DFT results

When a neutral Ag vacancy (site 1 of 7) in AuAg14Bi (space group Amm2) (32-atom cell) is calculated with r²SCAN, the average nearest-neighbor outward relaxation at the defect site is -0.036 Å and the largest atomic shift in the host crystal is 0.065 Å.
When Mg4La2AuAg(110) surface (space group Amm2, no. 38) (4.0 Å thick film) is calculated with r²SCAN, the work function Φ is 2.61 eV.
We ran r²SCAN on a lanthanum-on-strontium substitution (La_Sr) in BaSrS2O8 (space group P-3m1, no. 164) (with 25% lanthanum) and found that its a is 5.395 Å, its lattice constant c is 8.128 Å, its average distance from the dopant site to its 6 nearest neighbors is 2.500 Å and its change in cell volume per atom is 0.067 %.
We ran v2-sregTM on YPtP(11-20) surface (space group P-6m2, no. 187) (6.1 Å thick film) and found that its average DOS within approximately ±0.2 eV of the Fermi level is 0.379 states/eV per atom.
We ran GGA-PBEsol on Y substituting for La in LaNiCu2 (space group P63/mmc) (25% Y) and found that its average DOS within approximately ±0.4 eV of the Fermi level is 0.695 states/eV per atom.
We ran HSE on RuAl12(001) surface (space group Im-3, no. 204) (7.5 Å thick film) and found that its computed Eg is 0.00 eV.
When B2 VRu (space group Pm-3m) is calculated with r²SCAN+SOC, the average DOS within approximately ±0.2 eV of the Fermi level is 1.556 states/eV per atom and the avg. Fermi velocity vF is 3.160 10⁵ m/s.
We ran r²SCAN on ScMnRh2 (space group Fm-3m, no. 225) and found that its ΘD (elastic) is 390.0 K.
When a phosphorus-on-oxygen substitution (P_O) in CaO (quicklime) (space group P63/mmc, no. 194) (1-in-16 replacement) is calculated with TASK, the total magnetic moment per cell is 1 Bohr magnetons and the max. atomic spin moment ms is 0.315 Bohr magnetons.
When IrNi3B2 (space group C2/m) is calculated with GGA-PBEsol (remark: without LO-TO splitting), the ω_max(Γ) is 579 cm⁻¹.
We ran SOGGA on V11Ru(001) surface (space group Immm, no. 71) (18.7 Å thick film) and found that its work function Φ is 4.80 eV.
When a sulfur-on-selenium substitution (S_Se) (site 1 of 8) in Ta2WMoSe8 (space group P3m1, no. 156) (1-in-24 replacement) is calculated with r²SCAN+SOC, the average DOS within approximately ±0.4 eV of the Fermi level is 0.326 states/eV per atom.
We ran GGA-PBEsol on a rhenium-on-silicon substitution (Re_Si) (site 2 of 2) in hexagonal palladium silicide (with 11.1% rhenium) and found that its average DOS within approximately ±0.4 eV of the Fermi level is 0.328 states/eV per atom.
We ran PET-MAD-S 1.6 (machine-learned potential) on La4ZnCd2HgSi4 (space group C2, no. 5) and found that its B0 is 70 GPa.
When an atomically thin sheet of Fe2Ga2S5 (space group P63/mmc, no. 194) (2L) is calculated with LDA (remark: not the ground state), the spin polarization ratio near the Fermi energy is -68.41 % and the max. atomic spin moment ms is 3.158 Bohr magnetons.
When Y2Rh3Sn5 (space group Cmc21, no. 36) is calculated with MS-PBEl, the average DOS within approximately ±0.4 eV of the Fermi level is 0.423 states/eV per atom.
When a zirconium-on-tantalum substitution (Zr_Ta) in TaVW4Mo2 (space group P-4m2, no. 115) (1-in-4 replacement) is calculated with HSE, the substitution energy is 0.95 eV.
When an atomically thin sheet of HfPt2S3Se3 is calculated with LDA (remark: doubtful), the ionization energy is 5.72 eV.
When a neutral nitrogen vacancy (V_N) (next to 1 B) in AlBN2 (space group P3m1, no. 156) (36-atom cell, chemical potentials of the pure elements) is calculated with GGA-PBEsol, the ΔEf is 4.63 eV.
We ran HISS on the (11-20) surface of HgZn3Se4 (space group P3m1) (6.1 Å film) and found that its computed smallest direct gap is 3.009 eV.
When Ti2N2S(010) surface (space group Cmc21, no. 36) (5.9 Å thick film) is calculated with optPBE-vdW (remark: doubtful: it includes the strain energy of another functional's geometry), the γ_surf is 1.31 J m-2.
We ran LDA on the (001) facet of CsBH4 (caesium borohydride) (space group F-43m, no. 216) (10.8 Å thick film) and found that its computed smallest direct gap is 5.215 eV.
We ran BEEF-vdW on a vanadium-on-chromium substitution in SrCrO4 (strontium chromate) (space group I41/a, no. 88) (with 12.5% vanadium) and found that its total magnetic moment per cell is 1 Bohr magnetons and its max. atomic spin moment ms is 0.186 Bohr magnetons.
We ran PET-MAD-S 1.6 (machine-learned potential) on CsK2Cl3 (space group Immm, no. 71) and found that its isotropic shear modulus μ (Hill approximation) is 9.34 GPa, its Hill Young's modulus EH is 23.52 GPa, its VRH Poisson's ratio is 0.259, its longitudinal sound velocity vl (polycrystalline) is 3.388 km s⁻¹, its vt (polycrystal) is 1.933 km s⁻¹ and its ΘD (elastic) is 195.3 K.
We ran HSE on Au3TaS4 (space group P-43m, no. 215) and found that its computed Eg is 1.35 eV.
We ran LDA on a ruthenium-on-rhodium substitution (Ru_Rh) in Rh2Cu2Zn3 (space group R-3m, no. 166) (with 25% ruthenium) and found that its average DOS within approximately ±0.4 eV of the Fermi level is 0.614 states/eV per atom.
When H8N2IBr (space group P4mm) is calculated with rev-vdW-DF2, the B0 is 13 GPa.
We ran r²SCAN+D3(BJ) on a sulfur-on-oxygen substitution (S_O) (2-fold site) in CaGa2As2O7 (space group R32, no. 155) (with 4.76% sulfur) and found that its computed maximum gap around the Fermi energy is 3.796 eV and its computed energy gap between occupied and unoccupied states is 3.796 eV.
We ran SG4 on a neutral Al vacancy in Y2ZnAl (space group Fm-3m) (32-atom cell, from the pure elements) (remark: doubtful: it includes the strain energy of another functional's geometry) and found that its ΔEf is 1.89 eV.
We ran LDA+U+SOC on GdTlSe2(11-20) surface (space group R-3m, no. 166) (4.1 Å thick film) and found that its electron affinity is 3.52 eV.
When an aluminum-on-cadmium substitution (Al_Cd) in MgCdHg2Te4 (space group P-42m, no. 111) (1-in-4 replacement) is calculated with rSCAN, the computed maximum gap around the Fermi energy is 0.646 eV and the computed energy gap between occupied and unoccupied states is 0.000 eV.
We ran GGA-PBEsol on a chlorine-on-phosphorus substitution (Cl_P) in HfZrAsP (space group P-6m2, no. 187) (1-in-8 replacement) and found that its average DOS within approximately ±0.4 eV of the Fermi level is 0.302 states/eV per atom.